Task: estimate the r2SCAN meta-GGA result for a neutral Ge vacancy (next to 1 Ge, 1 Si and 2 Sn) in Sn3Ge3Si4 (space group Cm) (30-atom cell).
Answer: calculated occupied-unoccupied gap 0.000 eV